## orthorhombic Ga₃AlP₂Sb₂ (space group Cmm2)
BLYP results
lowest Γ-point phonon frequency excluding acoustic modes (imaginary reported as negative): 68.30 cm^-1

## beta-gallium(II) sulfide, +3.6% shear, axes [11̄00] and [0001]
rVV10 results
lowest Γ-point phonon frequency excluding acoustic modes (imaginary reported as negative): 19.88 cm^-1

## Cd2HgZn3O6 (space group P3m1), on the lattice of Mg2HgZn3O6
DFT (PBEsol) results
lowest Γ-point phonon frequency excluding acoustic modes (imaginary reported as negative): -47.54 cm^-1

## tetragonal Sc₂RuIn (space group P4/mmm), pressurized to 6 GPa
r2SCAN meta-GGA results
lowest Γ-point phonon frequency excluding acoustic modes (imaginary reported as negative): 122.7 cm^-1

## orthorhombic V₅Au (space group Cmmm)
PET-MAD-S 1.6 (machine-learned potential) results
lowest Γ-point phonon frequency excluding acoustic modes (imaginary reported as negative): 112.8 cm^-1

## rhombohedral Cd₃HgZn₃Se₇ (space group R3m)
DFT (PBEsol) results
lowest Γ-point phonon frequency excluding acoustic modes (imaginary reported as negative): 17.30 cm^-1
lattice thermal conductivity at 300 K, averaged over x, y and z: 1.897 W m-1 K-1
lattice thermal conductivity κ⊥ (normal to c) at 300 K: 2.270 W m-1 K-1
directionally averaged lattice thermal conductivity at 300 K without isotope scattering: 1.930 W m-1 K-1

## Cr2InGaO8 (space group Imm2)
DFT (PBEsol) results
lowest Γ-point phonon frequency excluding acoustic modes (imaginary reported as negative): -207.5 cm^-1

## MoS3 (space group Imma)
HSE06 hybrid DFT results
lowest Γ-point phonon frequency excluding acoustic modes (imaginary reported as negative): -290.8 cm^-1

## Ge2As2Te5 (space group P-3m1), -1.6% biaxial strain in the (10-10) plane
r2SCAN+rVV10 results
lowest Γ-point phonon frequency excluding acoustic modes (imaginary reported as negative): -82.57 cm^-1

## AgAlC4P2N2 (space group Cmm2)
PET-OMAD-S (machine-learned potential) results
lowest Γ-point phonon frequency excluding acoustic modes (imaginary reported as negative): 36.70 cm^-1

## tetragonal Hf₃Si₂ (space group P4/mbm), biaxially strained by -3% in the (110) plane
MACE-MPA-0 (machine-learned potential) results
lowest Γ-point phonon frequency excluding acoustic modes (imaginary reported as negative): 89.95 cm^-1

## trigonal Ru₂Al₃ (space group P3̄m1)
PET-OMat-S (machine-learned potential) results
lowest Γ-point phonon frequency excluding acoustic modes (imaginary reported as negative): 150.2 cm^-1

## Li2MgSiSe3S (space group P1), on the lattice of Li2MgGeSe3S
r2SCAN meta-GGA results
lowest Γ-point phonon frequency excluding acoustic modes (imaginary reported as negative): 78.12 cm^-1
average high-frequency dielectric constant: 4.287
isotropically averaged refractive index n(λ → ∞): 2.071

## monoclinic VPtGe (space group P2₁/m), biaxially strained by +3% in the (100) plane
r2SCAN meta-GGA results
lowest Γ-point phonon frequency excluding acoustic modes (imaginary reported as negative): 81.78 cm^-1

## triclinic RbB₃S₅ (space group P1), in the KB₃S₅ lattice
r2SCAN meta-GGA results
lowest Γ-point phonon frequency excluding acoustic modes (imaginary reported as negative): 68.35 cm^-1
average high-frequency dielectric constant: 4.105
isotropically averaged refractive index n(λ → ∞): 2.026

## Nb2Cu (space group I4/mcm)
HSE12 results
lowest Γ-point phonon frequency excluding acoustic modes (imaginary reported as negative): 13.46 cm^-1

## tetragonal Cu₂ZnSnS₄ (CZTS) (space group I4̄2m), [100] axis strained by +2.25%, remaining dimensions unchanged
DFT (PBEsol) results
lowest Γ-point phonon frequency excluding acoustic modes (imaginary reported as negative): 74.00 cm^-1

## orthorhombic Ru₅Ga (space group Cmmm), in the Fe₅Ga lattice
r2SCAN meta-GGA results
lowest Γ-point phonon frequency excluding acoustic modes (imaginary reported as negative): 93.96 cm^-1

## orthorhombic SnGe₄ (space group Imma), biaxially strained by -1.2% in the (100) plane
PET-OMat-S (machine-learned potential) results
lowest Γ-point phonon frequency excluding acoustic modes (imaginary reported as negative): 45.12 cm^-1

## NaLiCdTiO4 (space group I-4)
DFT (PBEsol) results
lowest Γ-point phonon frequency excluding acoustic modes (imaginary reported as negative): 137.7 cm^-1
average high-frequency dielectric constant: 3.635
isotropically averaged refractive index n(λ → ∞): 1.907
ne − no: 0.067

## cubic CsRbV₂P₄ (space group F4̄3m)
PET-MAD-S 1.6 (machine-learned potential) results
lowest Γ-point phonon frequency excluding acoustic modes (imaginary reported as negative): 25.63 cm^-1

## ZnTa2O6 (space group P42/mnm), -1.5% uniaxial strain along [001]
r2SCAN meta-GGA results
lowest Γ-point phonon frequency excluding acoustic modes (imaginary reported as negative): 28.35 cm^-1
average high-frequency dielectric constant: 5.076
isotropically averaged refractive index n(λ → ∞): 2.253
ne − no: 0.071

## K2HSCl (space group P21/m), on the lattice of K2HSBr
r2SCAN meta-GGA results
lowest Γ-point phonon frequency excluding acoustic modes (imaginary reported as negative): 56.54 cm^-1
average high-frequency dielectric constant: 2.381
isotropically averaged refractive index n(λ → ∞): 1.543

## Ta₂AlC MAX phase (space group P6₃/mmc), under biaxial strain of -3% in the (112̄0) plane, other dimensions fixed
PET-MAD-S 1.6 (machine-learned potential) results
lowest Γ-point phonon frequency excluding acoustic modes (imaginary reported as negative): 67.41 cm^-1

## monoclinic NaLi₃Sr₂S₄ (space group Cm)
r2SCAN meta-GGA results
lowest Γ-point phonon frequency excluding acoustic modes (imaginary reported as negative): 94.94 cm^-1
average high-frequency dielectric constant: 3.866
isotropically averaged refractive index n(λ → ∞): 1.966

## monoclinic Ba₂N₂H (space group C2/c)
r2SCAN meta-GGA results
lowest Γ-point phonon frequency excluding acoustic modes (imaginary reported as negative): 64.57 cm^-1

## tetragonal Li₂BaZrO₄ (space group I4̄2m)
HSE06 hybrid DFT results
lowest Γ-point phonon frequency excluding acoustic modes (imaginary reported as negative): 139.2 cm^-1

## orthorhombic Mn₂Fe₂HfZrSi₄ (space group C222), +3.6% shear, axes [010] and [001]
r2SCAN meta-GGA results
lowest Γ-point phonon frequency excluding acoustic modes (imaginary reported as negative): 108.4 cm^-1

## orthorhombic Li₅NBr₂ (space group Immm)
r2SCAN meta-GGA results
lowest Γ-point phonon frequency excluding acoustic modes (imaginary reported as negative): 81.93 cm^-1
average high-frequency dielectric constant: 3.451
isotropically averaged refractive index n(λ → ∞): 1.858

## rhombohedral Sc₂InAlN₄ (space group R3m)
MACE-MPA-0 (machine-learned potential) results
lowest Γ-point phonon frequency excluding acoustic modes (imaginary reported as negative): 101.2 cm^-1

## hexagonal LaCuTe (space group P6̄m2)
r2SCAN meta-GGA results
lowest Γ-point phonon frequency excluding acoustic modes (imaginary reported as negative): -67.41 cm^-1

## monoclinic Cu2SiS3 (space group Cc), +3% biaxial strain in the (001) plane, other dimensions held
r2SCAN meta-GGA results
lowest Γ-point phonon frequency excluding acoustic modes (imaginary reported as negative): 59.57 cm^-1
average high-frequency dielectric constant: 7.774
isotropically averaged refractive index n(λ → ∞): 2.788